rhombohedral ZnHg3Te4 [R3m], at the lattice parameters of CdHg3Te4 | r2SCAN | average nearest-neighbor distance ⟨dNN⟩: 2.815 Å | mean distance between the zinc site and the 4 closest atoms: 2.767 Å
cubic ZnTe, +2.4% uniaxial deformation along [110], cell otherwise fixed | r2SCAN | average nearest-neighbor distance ⟨dNN⟩: 2.660 Å | shortest bond length from Te to its first coordination sphere: 2.660 Å | distance from Te to its farthest first-shell neighbor: 2.677 Å
VTe2 [P-6m2], +2% biaxial strain in the (0001) plane, other dimensions held | r²SCAN+rVV10 | average nearest-neighbor distance ⟨dNN⟩: 2.728 Å | shortest bond length from V to its first coordination sphere: 2.727 Å | distance from V to its farthest first-shell neighbor: 2.730 Å
W2B [I4/mcm], +1.5% biaxial strain in the (110) plane, other dimensions held | r2SCAN | average nearest-neighbor distance ⟨dNN⟩: 2.401 Å | shortest bond length from B to its first coordination sphere: 2.394 Å | distance from B to its farthest first-shell neighbor: 2.415 Å
cubic ZrTiZn4 [F-43m], (001)-plane biaxial strain: +2.25%, cell clamped out of plane | r2SCAN | average nearest-neighbor distance ⟨dNN⟩: 2.720 Å | shortest bond length from Ti to its first coordination sphere: 2.999 Å | distance from Ti to its farthest first-shell neighbor: 3.174 Å
CsH2N [Cm], +2% biaxial strain in the (100) plane, other dimensions held | r2SCAN | average nearest-neighbor distance ⟨dNN⟩: 1.516 Å | shortest bond length from Cs to its first coordination sphere: 2.991 Å | distance from Cs to its farthest first-shell neighbor: 3.625 Å
monoclinic InBiO4 [P2/c], (001)-plane biaxial strain: +3%, cell clamped out of plane | r2SCAN | average nearest-neighbor distance ⟨dNN⟩: 2.116 Å | shortest bond length from Bi to its first coordination sphere: 2.085 Å | distance from Bi to its farthest first-shell neighbor: 2.220 Å
tetragonal NiCu2 [I4/mmm], at the lattice parameters of PdCu2 | r2SCAN | average nearest-neighbor distance ⟨dNN⟩: 2.528 Å | mean distance between the nickel site and the 14 closest atoms: 2.705 Å
orthorhombic GaAl2As3 [C222], at the lattice parameters of GaAl2P3 | r2SCAN | average nearest-neighbor distance ⟨dNN⟩: 2.368 Å | mean distance between the arsenic site and the 4 closest atoms: 2.369 Å
MnRhF6 [R-3], on the lattice of CoRhF6 | PBEsol | average nearest-neighbor distance ⟨dNN⟩: 1.921 Å | mean distance between the manganese site and the 6 closest atoms: 1.914 Å
tetragonal TaSi [I41/amd], at the lattice parameters of TaAl | r2SCAN | average nearest-neighbor distance ⟨dNN⟩: 2.779 Å | mean distance between the silicon site and the 12 closest atoms: 2.871 Å
Nb3W [Pm-3n], +2.25% shear strain between [001] and [110] | r2SCAN | average nearest-neighbor distance ⟨dNN⟩: 2.679 Å | shortest bond length from Nb to its first coordination sphere: 2.609 Å | distance from Nb to its farthest first-shell neighbor: 3.221 Å
MoVTe4 [P-6m2], -4.5% uniaxial strain along [1-100], other dimensions held | r²SCAN+rVV10 | average nearest-neighbor distance ⟨dNN⟩: 2.676 Å | shortest bond length from Te to its first coordination sphere: 2.660 Å | distance from Te to its farthest first-shell neighbor: 2.720 Å
tetragonal Fe3GaAl2 [P4/mmm], (001)-plane biaxial strain: -3.6%, cell clamped out of plane | PBEsol | average nearest-neighbor distance ⟨dNN⟩: 2.402 Å | shortest bond length from Ga to its first coordination sphere: 2.406 Å | distance from Ga to its farthest first-shell neighbor: 2.406 Å
TaW2 [Cmcm], on the lattice of TaNb2 | r2SCAN | average nearest-neighbor distance ⟨dNN⟩: 2.801 Å | mean distance between the tungsten site and the 8 closest atoms: 2.851 Å
cubic TiAgCu4 [F-43m], shear strain of +3% between the [001] and [110] directions | r2SCAN | average nearest-neighbor distance ⟨dNN⟩: 2.522 Å | shortest bond length from Ti to its first coordination sphere: 2.790 Å | distance from Ti to its farthest first-shell neighbor: 2.986 Å
tetragonal Sc3InN4 [I4/mmm], +2% uniaxial deformation along [001], cell otherwise fixed | r2SCAN | average nearest-neighbor distance ⟨dNN⟩: 2.261 Å | shortest bond length from Sc to its first coordination sphere: 2.240 Å | distance from Sc to its farthest first-shell neighbor: 2.326 Å
Ga2Te3 [I41md], on the lattice of In2Te3 | r2SCAN | average nearest-neighbor distance ⟨dNN⟩: 2.658 Å | mean distance between the gallium site and the 4 closest atoms: 2.715 Å
rhombohedral V2W2O11 [R-3m], at the lattice parameters of Ta2W2O11 | HSE06+D3 | average nearest-neighbor distance ⟨dNN⟩: 1.790 Å | mean distance between the vanadium site and the 6 closest atoms: 1.890 Å
trigonal SrCaAu2P2 [P-3m1], at the lattice parameters of SrCaAg2P2 | r2SCAN | average nearest-neighbor distance ⟨dNN⟩: 2.749 Å | mean distance between the gold site and the 3 closest atoms: 2.520 Å
monoclinic GaAl3PAs3 [Cm], (010)-plane biaxial strain: -1.5%, cell clamped out of plane | r2SCAN | average nearest-neighbor distance ⟨dNN⟩: 2.388 Å | shortest bond length from P to its first coordination sphere: 2.352 Å | distance from P to its farthest first-shell neighbor: 2.381 Å
tetragonal Cs2MoOBr5 [I4mm], (001)-plane biaxial strain: +3%, cell clamped out of plane | HSE06 | average nearest-neighbor distance ⟨dNN⟩: 2.684 Å | shortest bond length from Cs to its first coordination sphere: 3.927 Å | distance from Cs to its farthest first-shell neighbor: 4.078 Å
orthorhombic Sc2Cd [Cmcm], at the lattice parameters of Sc2Zn | r2SCAN | average nearest-neighbor distance ⟨dNN⟩: 2.924 Å | mean distance between the cadmium site and the 12 closest atoms: 3.076 Å
cubic SrO [F-43m], at the lattice parameters of BaO | r2SCAN | average nearest-neighbor distance ⟨dNN⟩: 2.566 Å | mean distance between the strontium site and the 4 closest atoms: 2.566 Å
Ga3AlP2As2 [Fmm2], +3.6% shear strain between [010] and [001] | r2SCAN | average nearest-neighbor distance ⟨dNN⟩: 2.382 Å | shortest bond length from Ga to its first coordination sphere: 2.363 Å | distance from Ga to its farthest first-shell neighbor: 2.457 Å
epsilon-TiO, (0001)-plane biaxial strain: +4.5%, cell clamped out of plane | r2SCAN | average nearest-neighbor distance ⟨dNN⟩: 2.067 Å | shortest bond length from Ti to its first coordination sphere: 2.023 Å | distance from Ti to its farthest first-shell neighbor: 2.155 Å
cubic GaTaO4 [F-43m], at the lattice parameters of GaVO4 | r2SCAN | average nearest-neighbor distance ⟨dNN⟩: 1.737 Å | mean distance between the tantalum site and the 4 closest atoms: 1.783 Å
tetragonal TiPt2Ni [P4/mmm], at the lattice parameters of ZrPt2Ni | r2SCAN | average nearest-neighbor distance ⟨dNN⟩: 2.777 Å | mean distance between the titanium site and the 12 closest atoms: 2.782 Å
tetragonal BaCrNiAs2 [I-4m2], (100)-plane biaxial strain: +3.6%, cell clamped out of plane | r2SCAN (remark: doubtful) | average nearest-neighbor distance ⟨dNN⟩: 2.660 Å | shortest bond length from As to its first coordination sphere: 2.442 Å | distance from As to its farthest first-shell neighbor: 2.483 Å
fluorite-type ErH2, (110)-plane biaxial strain: +2%, cell clamped out of plane | PBEsol | average nearest-neighbor distance ⟨dNN⟩: 2.252 Å | shortest bond length from H to its first coordination sphere: 2.252 Å | distance from H to its farthest first-shell neighbor: 2.265 Å
orthorhombic ZrVN2 [Pmma], at the lattice parameters of ZrTiN2 | r2SCAN | average nearest-neighbor distance ⟨dNN⟩: 2.210 Å | mean distance between the vanadium site and the 6 closest atoms: 2.218 Å
Cu2ZnSnS4 [P-42m], -3.6% biaxial strain in the (001) plane, other dimensions held | r2SCAN | average nearest-neighbor distance ⟨dNN⟩: 2.264 Å | shortest bond length from Sn to its first coordination sphere: 2.396 Å | distance from Sn to its farthest first-shell neighbor: 2.396 Å